Computed values

Compound & Case & Functional & Remark & Result \\
\hline
β-Si$_3$N$_4$(0001) with 6.0 NH$_2$/nm² and 6.0 NH/nm² & band of the Si-C stretch of CH3 bonded to Si (mixed with the skeletal bend at Si bonded to C and three N; symmetric Si-N stretch of NH bonded to two Si; the higher in wavenumber of 2 such; one mode per cell) at the reacting site after the step N-H* + SiMe2(NMe2)2 → N-SiMe(NMe2)2* + CH4, in-plane cell area of 1.5 nm² & r²SCAN+rVV10 & not checked against measurements; the product may have lower forms & infrared intensity (per cell, field normal to the surface) 0.9 km/mol \\
α-cristobalite SiO2(101) with 4.9 single silanols per nm² & band of the symmetric Si-C stretch of CH3 bonded to Si (mixed with the symmetric Si-O stretch of O bonded to two Si; one mode per cell) at the reacting site before the step O-SiMe3* + WF6 → O-WF5* + SiMe3F (earlier: SiMe3(NMe2) binds at O-H and loses NMe2 as HNMe2), 1.6 nm² cell & r²SCAN+rVV10 & not checked against measurements; less sure, as it couples to atoms that were held & infrared intensity (per cell, field normal to the surface) 5.8 km/mol \\
bare (111)-oriented Ir & band of the skeletal bend at C bonded to three C and Ru (the higher in wavenumber of 2 such; 2 modes per cell) at the reacting site after the step Ru(EtCp)2 → C14H17Ru* + H* (Ru(EtCp)2 dissociates at a C-H bond of an ethyl's CH3), in-plane cell area of 1.0 nm² & rev-vdW-DF2 & not checked against measurements; the product may have lower forms & infrared intensity (per cell, field normal to the surface) 0.3 km/mol \\
(0001)-oriented α-Al$_2$O$_3$ with a hydroxylated surface (15.3 bridging OH sites/nm²) & band of the antisymmetric Si-O stretch of O bonded to C and Si (one mode per cell) at the reacting site after the step O-H* + SiPh(OMe)3 → O-SiPh(OMe)2* + MeOH, in-plane cell area of 1.4 nm² & DFT-PBEsol & not checked against measurements; the product may have lower forms & infrared intensity (per cell, field normal to the surface) 4.8 km/mol \\
bare (110)-oriented Mo & band of the symmetric Mo-C stretch of CH bonded to two C and Mo (one mode per cell) at the reacting site after the step aniline → NHPh* + H* (aniline dissociates at a bond to H), in-plane cell area of 1.1 nm² & DFT-PBEsol & not checked against measurements; the product may have lower forms & infrared intensity (per cell, field normal to the surface) 0.5 km/mol \\
clean silicon (100) surface with p(2×2) dimer buckling & band of the antisymmetric Si-C stretch of CH3 bonded to Si (mixed with the rock of CH3 bonded to Si; the higher in wavenumber of 2 such; one mode per cell) at the reacting site after the step SiMe3Cl → SiMe3* + Cl*, in-plane cell area of 1.2 nm² & r²SCAN+rVV10 & not checked against measurements; the product may have lower forms & infrared intensity (per cell, field normal to the surface) 0.0 km/mol \\
Ru(0001) with a (2×2) O adlayer at quarter-monolayer coverage in hcp hollows & band of the antisymmetric Ru-C stretch of CH bonded to two C and Ru (mixed with the skeletal bend at CH bonded to two C and Ru; 2 modes per cell) at the reacting site after the step RuCp2 → Ru(C5H5)* + C5H5*, in-plane cell area of 1.0 nm² & DFT-PBEsol & not checked against measurements; the product may have lower forms & infrared intensity (per cell, field normal to the surface) 0.4 km/mol \\
GaN(10-10), clean surface & band of the antisymmetric N-C stretch of CH3 bonded to N (mixed with the rock of CH3 bonded to N; the higher in wavenumber of 2 such; 2 modes per cell) at the reacting site after the step Hf(NMe2)4 → Hf(NMe2)3* + NMe2*, in-plane cell area of 1.0 nm² & DFT-PBEsol & not checked against measurements; the product may have lower forms; rough, from few k-points & infrared intensity (per cell, summed over both in-plane directions) 110 km/mol \\
Si$_{0.5}$Ge$_{0.5}$(100)-(2×1) with the single dangling bond of every dimer atom passivated by H & band of the N-C stretch of CH3 bonded to N (mixed with the C-C stretch of CH3 bonded to C; 3 modes per cell) at the reacting site after the step Si-H* + Hf(NEtMe)4 → Si-Hf(NEtMe)3* + HNEtMe, in-plane cell area of 1.2 nm² & r²SCAN+rVV10 & not checked against measurements; one random arrangement of the alloy; the product may have lower forms & infrared intensity (per cell, field normal to the surface) 8.6 km/mol \\
amorphous InGaZnO$_4$ with 6.9 OH/nm² & band of the O-H stretch of hydrogen-bonded OH bonded to Ga and In (the higher in wavenumber of 2 such; one mode per cell) at the reacting site before the step O-H* + O-SiH2(NEt2)* → (O)2SiH2* + HNEt2 (earlier: SiH2(NEt2)2 binds at O-H and loses NEt2 as HNEt2), in-plane cell area of 1.2 nm² & r²SCAN+rVV10 & not checked against measurements; one small patch, and a learned potential made the glass & infrared intensity (per cell, field normal to the surface) 11 km/mol \\
hydroxylated monoclinic HfO2(001), with 7.6 bridging OH per nm² & band of the antisymmetric Hf-O stretch of O bonded to three Hf (the 3rd highest in wavenumber of 3 such; one mode per cell) at the reacting site after the step O-H* + O-HfCl3* → (O)2HfCl2* + HCl (earlier: HfCl4 binds at O-H and loses Cl as HCl; one surface proton had also moved), 1.1 nm² cell & DFT-PBEsol & not checked against measurements; the product may have lower forms; less sure, as it couples to atoms that were held & infrared intensity (per cell, field normal to the surface) 0.2 km/mol \\
Ge(110) with adsorbed H covering the rest of the surface & band of the Ge-H stretch of GeH bonded to three Ge (2 modes per cell) beside the reacting site before the step Si2H6(g) → Si2H5* + H* (at two bonded surface atoms (bare Ge and bare Ge)), in-plane cell area of 1.4 nm² & rev-vdW-DF2 & not checked against measurements & infrared intensity (per cell, field normal to the surface) 31 km/mol \\
hydroxylated m-ZrO$_2$(-111) (4.5 μ-OH per nm²) & band of the rock of CH3 bonded to Si (mixed with the antisymmetric Si-C stretch of CH3 bonded to Si; the lower in wavenumber of 2 such; 2 modes per cell) at the reacting site after the step O-H* + SiMe3(NMe2) → O-SiMe3* + HNMe2, in-plane cell area of 1.3 nm² & r²SCAN+rVV10 & not checked against measurements; the product may have lower forms & infrared intensity (per cell, field normal to the surface) 0.0 km/mol \\
In$_2$O$_3$(111) (bixbyite, hydroxylated, 3.4 bridging OH/nm²) & band of the In-O stretch of O bonded to In and Mo (mixed with the Mo-Cl stretch of Cl bonded to Mo; one mode per cell) at the reacting site after the step O-H* + MoO2Cl2 → O-MoO2Cl* + HCl, in-plane cell area of 1.8 nm² & r²SCAN+rVV10 & not checked against measurements; the product may have lower forms & infrared intensity (per cell, field normal to the surface) 8.0 km/mol \\
bare Rh(111) & band of the torsion of CH3 bonded to three Rh (one mode per cell) at the reacting site after the step InMe3 → InMe2* + Me*, 1.0 nm² cell & r²SCAN+rVV10 & not checked against measurements; the product may have lower forms & infrared intensity (per cell, field normal to the surface) 0.0 km/mol \\